First-principles data

| Formula | Symmetry | Case | Functional | a* minus b* in the CIE L*a*b* colour space |
|---|---|---|---|---|
| In4Zn12MgNa12Ge16 | I-43m, no. 217 | - | r²SCAN | 5.0 |
| Li2BaY4Te6 | P3m1 | - | r²SCAN | 17 |
| Sc7Y6Te14 | R-3, no. 148 | wavelength: 633, thickness: 10 | r²SCAN | 24 |
| AlGaCu | F-43m, no. 216 | - | r²SCAN | 29 |
| Er4BaLi2Te6 | R3m, no. 160 | - | r²SCAN | 15 |